DFT results

Ti3Co3Ge2Si [P-6] was studied in SevenNet-0 (machine-learned potential), where its stiffness matrix element C44 equals 65.51 GPa.
Within SevenNet-0+D3(BJ) (machine-learned potential), tetragonal SrZnNF [P4/nmm] is found to have a stiffness matrix element C44 of 18.58 GPa, a Voigt-Reuss-Hill Poisson ratio ν$_{VRH}$ of 0.315, a polycrystalline longitudinal sound velocity of 4.452 km/s, an isotropic aggregate V$_S$ of 2.315 km/s and an elastic Debye temperature θ$_D$ of 319.8 K.